According to PBE0@PBE, the orthorhombic O₂SZn₃(110) surface in Cmc2₁ (slab thickness = 15.5 Å) has an electron affinity χ of 4.25 eV.
According to WC, the rhombohedral ordered AlAs₀.₅Sb₀.₅(112̄0) surface in R3m (slab thickness = 10.4 Å) has an electron affinity χ of 4.47 eV.